* Gd3Te2Se2 (C2/m): r²SCAN+rVV10 Gd–Se nearest-neighbor distance 2.84 Å, Gd–Te nearest-neighbor distance 3.09 Å
* BaMg2Ga2N4 (Cm): DFT-HSE06 theoretical smallest direct band-gap energy E_g,dir 3.15 eV, theoretical E_gap with SO coupling 3.13 eV
* La2Pd5Au5 intermetallic (Pmmm, orthorhombic): DFT-r2SCAN lightness (L*) 82, CIELAB a* 0.00, CIELAB yellow-blue coordinate b* 2, CIELAB chroma 2
* Br4C6O2Rb (P212121, orthorhombic): DFT-r2SCAN m_e*[001] 2.1 mₑ, electron effective mass along a 5.3 mₑ
* CaYAg2Ga4 intermetallic (Amm2, orthorhombic): DFT-r2SCAN width of the hyperbolic frequency range 0.00 eV, average interband ε₂ between 800 and 2500 nm 39
* cesium mercury molybdenum chloride Cs2HgMoCl6 (R-3m, rhombohedral): r²SCAN+U+rVV10 net spin moment 0.00 μ_B/atom
* Ag3In2SbSe6 (P-3m1, trigonal), 121Sb Mössbauer spectrum: DFT-r2SCAN antimony isomer shift referenced to InSb -7.06 mm/s, quadrupole coupling eQV_zz at the Sb site -1.45 mm/s, V_zz(Sb) 3.30 ×10²¹ V/m², asymmetry parameter η of the Sb EFG tensor 0.00
* BiNiPtO6 (P42nm): r²SCAN+U shifted to the HSE06 gap theoretical onset–gap separation (E_onset − E_gap) 0.08 eV, optical absorption edge at 10 μm⁻¹ (direct transitions only) 1.03 eV, α at 589 nm (direct transitions only) 29 per μm, limiting efficiency of a 0.5-micrometre-thick solar cell based on the direct absorption spectrum 28.0 %